First-principles data

## BH2(a) → BH(a) + H(a) on the W(110) facet
r2SCAN+rVV10//rev-vdW-DF2 results
remark: not checked against measurements
energy of reaction with all species adsorbed separately: -0.06 eV

## InGaZnO4 in the R3m structure with 25% Ca occupancy of the Zn positions (dopant density 3.1×10²¹ cm⁻³), non-SOC calculation, crystal with distinct Ga and Zn layers, ordered array of charge-neutral dopants, undoped lattice constants from r2SCAN
HSE06 on r2SCAN geometries results
remark: not checked against measurements
conduction band velocity normalized to the undoped band's at the level one electron per dopant would reach (corrected for the dopant array's band folding): 1
fraction of spectral weight remaining in the unfolded conduction band at the one-electron-per-dopant filling level: 94 %
fraction of conduction-band weight on calcium at the level one electron per dopant would fill to: 0.6 %
host CB weight on the substitution site before doping (at EF for one electron per dopant): 2.0 %

## gas-phase silylation MoH2Cp2 + SiH4 → MoH2(SiH3)Cp + CpH
ωB97M-V//ωB97X-D3(BJ) results
remark: not checked against measurements; the saddle lies below the separated products
enthalpic barrier at 298 K from infinitely separated reactants along the triplet reaction path: 230.0 kJ mol⁻¹

## non-crystalline Ta2O5 with 4.7 surface OH groups per square nanometer, reaction O-H* + Si(nPr)(OMe)3 → O-Si(nPr)(OMe)2* + MeOH (Si(nPr)(OMe)3 = trimethoxy(propyl)silane), A = 1.27 nm² per cell
optB88-vdW//r2SCAN+rVV10 results
remark: not checked against measurements; one patch of a glass that a learned potential made; the slab has a lower form
E(separated products) − E(separated reactants), with the surface annealed: -1.48 eV

## Si(100)-(2×1), with one OH and one H on each dimer, and every OH on the same side of the row, band of the Hf-O stretch of O bonded to Hf and Si (mixed with the motion of the slab's own bonds; Si-O stretch of O bonded to Hf and Si; one mode per cell) at the reacting site after the step O-H* + HfCl4 → O-HfCl3* + HCl, 1.2 nm² cell
r2SCAN+rVV10 results
remark: the product may have lower forms
average length of the bonds undergoing the stretching vibration: 1.921 angstrom
bond-parallel Cartesian force constant k∥ between the two bonded atoms: 20.9 eV/Å²

## transition state of the gas-phase reaction HfCpCl3 + Si(NH2)(OSiH3)3 → Hf(NHSi(OSiH3)3)Cl3 + CpH, singlet path; second reactant: a molecular model of an amino group on oxide; surface modeled: silicon oxynitride
ωB97X-D3(BJ) results
remark: another of the model's groups binds in the highest saddle, which may lie too low
r_Hf–C (breaking bond): 2.57 angstrom
Mayer bond order of the scissile hafnium–carbon bond: 0.70
r_H–N (breaking bond): 1.42 angstrom
Mayer bond order of the scissile hydrogen–nitrogen bond: 0.30
Hf···N separation in the nascent bond: 2.19 angstrom
forming-bond Hf-N Mayer BO: 0.72

## amorphous form of In2O3, In atom (bonded to 5 O; 2.62 Å from the defect) at interstitial H (charge -1; as a hydroxyl; nearest metals In at 2.5 Å, In at 2.5 Å, In at 2.6 Å, In at 2.8 Å and In at 2.8 Å)
r2SCAN results
remark: such values missed their lab check, which had only other elements; a learned potential made the glass; it may ionize in a larger cell; metals trap two of the electrons, and in HSE06 such forms are almost never as stable as charge +1; includes a lasting rearrangement of the glass
QCC C_Q for In-115: -222 MHz
η (EFG): 0.33

## amorphous In-Ga oxide (In:Ga = 1:1), O atom (neighbours Ga at 1.86 Å (which has 3 O), In at 2.21 Å (6 O), In at 2.21 Å (6 O), In at 2.40 Å (6 O); 3.1 Å from the defect) at an O vacancy (charge +1; the missing O was bonded to 1 In and 2 Ga; nearest metals Ga at 1.7 Å, In at 1.9 Å, Ga at 2.5 Å, Ga at 3.3 Å and In at 3.4 Å)
LAK on r2SCAN geometries results
remark: a learned potential made the glass; this form is never the stable one in HSE06
Ns↑ − Ns↓ in the atom's PAW sphere: 0.003 electrons
p-projected spin density integrated over the atomic PAW sphere: 0.037 electrons

## reaction Pt(CH3)(Cp)* → Pt(CH3)* + (Cp)* on Si-terminated PtSi(011) (axes b < a < c)
harmonic transition-state theory on rev-vdW-DF2 results
remark: this method missed its lab check on barriers
log10 of the backward rate constant in site⁻¹ s⁻¹ at 300 °C and unit coverages: 6.7

## MgO(100)-supported Ta_2 cluster (bare support), lowest total energy among the structures sampled, no cluster-surface reaction
r2SCAN+rVV10 results
remark: this method missed its lab check
Eb = [n E_adatom/slab − E_cluster/slab − (n − 1) E_slab]/n: 1.89 eV
energy cost of splitting off one atom as an isolated adatom: 3.78 eV
formation energy per atom with respect to bulk metal: 4.47 eV
mean adsorption energy per atom relative to free atoms (positive = exothermic): 3.84 eV

## Ga1 In1 O4 Zn1 (#10), Pt substituting for Ga, cation-ordered structure, total magnetic moment 1 μB for q = 0 and 0 μB for q = -1
HSE06 results
remark: from an extrapolated curve; such barriers missed their lab check, and real ones can be far lower
height of the crossing point above the initial-state minimum in the configuration coordinate diagram, hole capture at q = -1: 0.31 eV

## Mo(110) without adsorbates, one impact of a neutral 15 eV Ar atom, at normal incidence, aiming point 0.1 Å from the highest Mo atom, line of incidence 0.10 Å from surface Mo and 1.47 Å from Mo at a depth of 2.1 Å, substrate at 0 K
PBEsol molecular dynamics results
remark: not checked against measurements; one trajectory, not a mean
number of substrate bonds left broken: 0.00